trigonal LaPtSb (P3m1); r2SCAN meta-GGA; volume 26 Å³/atom
MoSSe (Cm); BEEF-vdW; volume 21 Å³/atom
rhombohedral Ga2B2P3Sb (R3m); DFT (PBEsol); volume 17 Å³/atom
tetragonal Hf2Mo2C3 (I4/mmm); DFT (PBEsol); volume 12 Å³/atom